DFT results

clean Ir(111) surface, surface Ir atom (bonded to 9 Ir, and to O of the adsorbate; level with the adsorbate-free surface's top heavy atom) beside intact adsorbed H2O, areal coverage of 0.98 per square nanometer by r2SCAN ΔSCF on r2SCAN+rVV10 geometries => Ir 4f7/2 XPS peak position on a Fermi-referenced binding-energy scale calibrated with one measured line 60.64 eV, Ir 4f7/2 core-level shift with respect to the substrate line -0.17 eV, Ir 4f7/2 initial-state shift vs. the substrate line -0.19 eV, Ir 4f7/2 final-state shift vs. the substrate line 0.02 eV